Calculated properties

We ran RPBE//rev-vdW-DF2 on Rh5Si3 (space group Pbam) (remark: not checked against measurements) and found that its harmonic-level free energy change on formation from the elements at 200 °C is -0.747 eV per atom, its harmonic-level free energy change on formation from the elements at 300 °C is -0.750 eV per atom and its harmonic-level free energy change on formation from the elements at 400 °C is -0.752 eV per atom. We ran r2SCAN+rVV10//rev-vdW-DF2 on AlSc2 (space group P6_3/mmc) (remark: not checked against measurements; counts from a magnetic state of an element, which rev-vdW-DF2 finds nonmagnetic) and found that its harmonic-level free energy change on formation from the elements at 200 °C is -0.386 eV per atom, its harmonic-level free energy change on formation from the elements at 300 °C is -0.385 eV per atom and its harmonic-level free energy change on formation from the elements at 400 °C is -0.383 eV per atom. We ran rev-vdW-DF2 on Ta5B6 (space group Cmmm) (remark: not checked against measurements) and found that its harmonic-level free energy change on formation from the elements at 200 °C is -0.780 eV per atom, its harmonic-level free energy change on formation from the elements at 300 °C is -0.777 eV per atom and its harmonic-level free energy change on formation from the elements at 400 °C is -0.774 eV per atom. We ran rev-vdW-DF2 on antifluorite Rh2P (remark: not checked against measurements) and found that its formation free energy at 200 °C with harmonic phonons, referenced to solid Rh and black phosphorus is -0.709 eV per atom, its formation free energy at 300 °C with harmonic phonons, referenced to solid Rh and black phosphorus is -0.707 eV per atom and its formation free energy at 400 °C with harmonic phonons, referenced to solid Rh and black phosphorus is -0.704 eV per atom. We ran optB88-vdW//rev-vdW-DF2 on Ir2Si (space group Pnma) (remark: not checked against measurements) and found that its harmonic-level free energy change on formation from the elements at 200 °C is -0.393 eV per atom, its harmonic-level free energy change on formation from the elements at 300 °C is -0.394 eV per atom and its harmonic-level free energy change on formation from the elements at 400 °C is -0.395 eV per atom. When Al5Rh2 (space group P6_3/mmc) is calculated with rev-vdW-DF2 (remark: not checked against measurements), the harmonic-level free energy change on formation from the elements at 200 °C is -0.715 eV per atom, the harmonic-level free energy change on formation from the elements at 300 °C is -0.712 eV per atom and the harmonic-level free energy change on formation from the elements at 400 °C is -0.709 eV per atom. We ran r2SCAN+rVV10//rev-vdW-DF2 on Pd15P2 (space group R-3) (remark: not checked against measurements; counts from a falsely ferromagnetic state of an element) and found that its formation free energy at 200 °C with harmonic phonons, referenced to solid Pd and black phosphorus is -0.277 eV per atom, its formation free energy at 300 °C with harmonic phonons, referenced to solid Pd and black phosphorus is -0.279 eV per atom and its formation free energy at 400 °C with harmonic phonons, referenced to solid Pd and black phosphorus is -0.281 eV per atom. We ran rev-vdW-DF2 on NiAs-type VP (space group P63/mmc) (remark: not checked against measurements) and found that its formation free energy at 200 °C with harmonic phonons, referenced to solid V and black phosphorus is -0.811 eV per atom, its formation free energy at 300 °C with harmonic phonons, referenced to solid V and black phosphorus is -0.802 eV per atom and its formation free energy at 400 °C with harmonic phonons, referenced to solid V and black phosphorus is -0.794 eV per atom. When CrB-type ZrAl (space group Cmcm) is calculated with rev-vdW-DF2 (remark: not checked against measurements), the harmonic-level free energy change on formation from the elements at 200 °C is -0.447 eV per atom, the harmonic-level free energy change on formation from the elements at 300 °C is -0.442 eV per atom and the harmonic-level free energy change on formation from the elements at 400 °C is -0.437 eV per atom. We ran r2SCAN+rVV10//rev-vdW-DF2 on ζ-Nb2O5 (remark: not checked against measurements; has imaginary modes) and found that its harmonic-phonon reaction free energy for formation from solid Nb and O2 gas (200 °C, 1 bar) is -2.603 eV per atom, its harmonic-phonon reaction free energy for formation from solid Nb and O2 gas (300 °C, 1 bar) is -2.538 eV per atom and its harmonic-phonon reaction free energy for formation from solid Nb and O2 gas (400 °C, 1 bar) is -2.473 eV per atom. We ran RPBE//rev-vdW-DF2 on Ti2P (space group P-62m) (remark: not checked against measurements) and found that its formation free energy at 200 °C with harmonic phonons, referenced to solid Ti and black phosphorus is -1.028 eV per atom, its formation free energy at 300 °C with harmonic phonons, referenced to solid Ti and black phosphorus is -1.024 eV per atom and its formation free energy at 400 °C with harmonic phonons, referenced to solid Ti and black phosphorus is -1.019 eV per atom. When rhombohedral B4C (space group R-3m) is calculated with rev-vdW-DF2 (remark: not checked against measurements), the harmonic-level free energy change on formation from the elements at 200 °C is -0.045 eV per atom, the harmonic-level free energy change on formation from the elements at 300 °C is -0.045 eV per atom and the harmonic-level free energy change on formation from the elements at 400 °C is -0.045 eV per atom. We ran optB88-vdW//rev-vdW-DF2 on Rh2Si (space group Pnma) (remark: not checked against measurements) and found that its harmonic-level free energy change on formation from the elements at 200 °C is -0.643 eV per atom, its harmonic-level free energy change on formation from the elements at 300 °C is -0.645 eV per atom and its harmonic-level free energy change on formation from the elements at 400 °C is -0.646 eV per atom. When CaF2-type CoSi2 is calculated with rev-vdW-DF2 (remark: not checked against measurements), the harmonic-level free energy change on formation from the elements at 200 °C is -0.439 eV per atom, the harmonic-level free energy change on formation from the elements at 300 °C is -0.438 eV per atom and the harmonic-level free energy change on formation from the elements at 400 °C is -0.437 eV per atom. We ran RPBE//rev-vdW-DF2 on B2 ScZn (space group Pm-3m) (remark: not checked against measurements) and found that its harmonic-level free energy change on formation from the elements at 200 °C is -0.355 eV per atom, its harmonic-level free energy change on formation from the elements at 300 °C is -0.352 eV per atom and its harmonic-level free energy change on formation from the elements at 400 °C is -0.350 eV per atom. We ran rev-vdW-DF2 on cubic TiBr4 (remark: not checked against measurements) and found that its harmonic-phonon reaction free energy for formation from solid Ti and Br2 gas (200 °C, 1 bar) is -1.160 eV per atom, its harmonic-phonon reaction free energy for formation from solid Ti and Br2 gas (300 °C, 1 bar) is -1.105 eV per atom and its harmonic-phonon reaction free energy for formation from solid Ti and Br2 gas (400 °C, 1 bar) is -1.051 eV per atom. We ran rev-vdW-DF2 on NiO2 (space group R-3m) (remark: not checked against measurements) and found that its harmonic-phonon reaction free energy for formation from solid Ni and O2 gas (200 °C, 1 bar) is -0.470 eV per atom, its harmonic-phonon reaction free energy for formation from solid Ni and O2 gas (300 °C, 1 bar) is -0.404 eV per atom and its harmonic-phonon reaction free energy for formation from solid Ni and O2 gas (400 °C, 1 bar) is -0.339 eV per atom. When rock-salt ZrC (space group Fm-3m) is calculated with RPBE//rev-vdW-DF2 (remark: not checked against measurements), the harmonic-level free energy change on formation from the elements at 200 °C is -0.844 eV per atom, the harmonic-level free energy change on formation from the elements at 300 °C is -0.839 eV per atom and the harmonic-level free energy change on formation from the elements at 400 °C is -0.835 eV per atom. When Al9Co2 (space group P2_1/c) is calculated with rev-vdW-DF2 (remark: not checked against measurements), the harmonic-level free energy change on formation from the elements at 200 °C is -0.317 eV per atom, the harmonic-level free energy change on formation from the elements at 300 °C is -0.313 eV per atom and the harmonic-level free energy change on formation from the elements at 400 °C is -0.310 eV per atom. When Al13Rh4 (space group C2/m) is calculated with r2SCAN+rVV10//rev-vdW-DF2 (remark: not checked against measurements), the harmonic-level free energy change on formation from the elements at 200 °C is -0.630 eV per atom, the harmonic-level free energy change on formation from the elements at 300 °C is -0.629 eV per atom and the harmonic-level free energy change on formation from the elements at 400 °C is -0.627 eV per atom. We ran r2SCAN+rVV10//rev-vdW-DF2 on NbP (space group I4_1md) (remark: not checked against measurements) and found that its formation free energy at 200 °C with harmonic phonons, referenced to solid Nb and black phosphorus is -1.084 eV per atom, its formation free energy at 300 °C with harmonic phonons, referenced to solid Nb and black phosphorus is -1.076 eV per atom and its formation free energy at 400 °C with harmonic phonons, referenced to solid Nb and black phosphorus is -1.067 eV per atom. We ran RPBE//rev-vdW-DF2 on Al2Ru (space group Fddd) (remark: not checked against measurements) and found that its harmonic-level free energy change on formation from the elements at 200 °C is -0.655 eV per atom, its harmonic-level free energy change on formation from the elements at 300 °C is -0.649 eV per atom and its harmonic-level free energy change on formation from the elements at 400 °C is -0.643 eV per atom. When CoZn13 (space group C2/m) is calculated with optB88-vdW//rev-vdW-DF2 (remark: not checked against measurements), the harmonic-level free energy change on formation from the elements at 200 °C is -0.039 eV per atom, the harmonic-level free energy change on formation from the elements at 300 °C is -0.037 eV per atom and the harmonic-level free energy change on formation from the elements at 400 °C is -0.035 eV per atom. We ran optB88-vdW//rev-vdW-DF2 on Al4W (space group Cm) (remark: not checked against measurements) and found that its harmonic-level free energy change on formation from the elements at 200 °C is -0.153 eV per atom, its harmonic-level free energy change on formation from the elements at 300 °C is -0.149 eV per atom and its harmonic-level free energy change on formation from the elements at 400 °C is -0.145 eV per atom.